Calculated properties

hybrid DFT (HSE06) run on tetragonal Sc-Pt-In compound ScPt2In (110) surface in P4/mmm, No. 123, 17.0 Å film (remark: doubtful: it includes the strain energy of another functional's geometry) finished: surface energy = 0.98 J/m2
WC run on orthorhombic hafnium chromium nitride (Hf2CrN3) in Immm, No. 71, (010) surface plane, 8.9 Å film (remark: doubtful: it includes the strain energy of another functional's geometry) finished: surface energy = 1.38 J/m2
DFT (r2SCAN) run on tetragonal Ca-Zn-Ga compound Ca5Zn4Ga (101) surface in P4/mmm, No. 123, 10.6 Å film finished: surface energy = 0.91 J/m2
DFT-PBEsol run on Rb2Cd2OSe2 in C2/m, (010) surface, 8.5 Å film finished: surface energy = 0.43 J/m2
DFT (LDA) run on orthorhombic dicalcium cuprate (Ca2CuO3) in Immm, No. 71, (100) surface plane, 9.7 Å film (remark: doubtful: it includes the strain energy of another functional's geometry) finished: surface energy = 1.65 J/m2
r²SCAN+rVV10 run on NiV2O6 in C2/c, (001) surface, 5.3 Å film (remark: doubtful: it includes the strain energy of another functional's geometry) finished: surface energy = 0.88 J/m2
DFT (LDA) run on tetragonal Rb2SiH5F (100) surface in I4mm, No. 107, 11.4 Å film (remark: doubtful: it includes the strain energy of another functional's geometry) finished: surface energy = 0.25 J/m2
DFT-PBEsol run on Cs2TlSb in Imm2, (100) surface, 13.8 Å film finished: surface energy = 0.28 J/m2
SevenNet-l3i5 (machine-learned potential) run on tetragonal yttrium scandium selenide (Y4ScSe4) in I4/m, No. 87, (110) surface plane, 18.5 Å film finished: surface energy = 0.51 J/m2
DFT-PBEsol run on rhombohedral Cu-Al compound CuAl4 (10-11) surface in R-3m, No. 166, 9.7 Å film finished: surface energy = 1.07 J/m2
DFT-PBEsol run on trigonal Mg-Y-Au compound Mg3Y2Au4 (10-10) surface in P-3m1, No. 164, 8.2 Å film (remark: doubtful: the cells may differ in a second way, such as a distortion that only some of them made, so their differences needn't come from the stated change) finished: surface energy = 1.14 J/m2
DFT-PBEsol run on tetragonal Sc-Ni-Zn compound ScNi2Zn (110) surface in P4/mmm, No. 123, 6.6 Å film finished: surface energy = 1.44 J/m2
hybrid DFT (HSE06) run on orthorhombic V-W-Mo compound V3W3Mo2 (010) surface in Immm, No. 71, 10.9 Å film (remark: doubtful: it includes the strain energy of another functional's geometry) finished: surface energy = 3.35 J/m2
DFT-PBEsol run on monoclinic strontium ruthenium carbide (Sr3RuC4) in C2/m, No. 12, (010) surface plane, 9.4 Å film finished: surface energy = 1.20 J/m2
vdW-DF-cx run on orthorhombic Ca-Au-In compound CaAuIn2 (110) surface in Cmcm, No. 63, 8.4 Å film (remark: doubtful: it includes the strain energy of another functional's geometry) finished: surface energy = 1.15 J/m2
GAM run on C14 Laves phase ScTc2 (10-10) surface, 9.0 Å film (remark: doubtful: it includes the strain energy of another functional's geometry) finished: surface energy = 2.35 J/m2
vdW-DF2 run on trigonal hafnium niobium tungsten carbide (HfNbWC3) in P3m1, No. 156, (11-20) surface plane, 6.3 Å film (remark: doubtful: it includes the strain energy of another functional's geometry) finished: surface energy = 2.50 J/m2
r²SCAN+D3(BJ) run on Mg8Au3Sn2 in Cmmm, (110) surface, 7.6 Å film (remark: doubtful: it includes the strain energy of another functional's geometry) finished: surface energy = 0.82 J/m2
DFT (r2SCAN) run on trigonal thallium cadmium chromium chloride (TlCdCrCl6) in P312, No. 149, (11-20) surface plane, 13.0 Å film finished: surface energy = 0.27 J/m2
DFT-PBEsol run on tetragonal Cr-Mn-Co compound CrMn2Co (110) surface in P4/mmm, No. 123, 8.1 Å film (remark: doubtful) finished: surface energy = 2.88 J/m2
DFT (r2SCAN) run on tetragonal Ca-Mg-La compound Ca3Mg4La (110) surface in P4/mmm, No. 123, 5.5 Å film finished: surface energy = 0.65 J/m2
r²SCAN+rVV10 run on tetragonal Y-Co-Ni compound Y3Co2Ni (110) surface in P4/mmm, No. 123, 4.7 Å film finished: surface energy = 1.45 J/m2
DFT (LDA) run on monoclinic copper tin gallium oxide (CuSn2GaO4) in C2/m, No. 12, (100) surface plane, 11.3 Å film (remark: doubtful: it includes the strain energy of another functional's geometry) finished: surface energy = 0.59 J/m2
r²SCAN+rVV10 run on Tl2CO3 in C2/m, (001) surface, 12.8 Å film finished: surface energy = 0.24 J/m2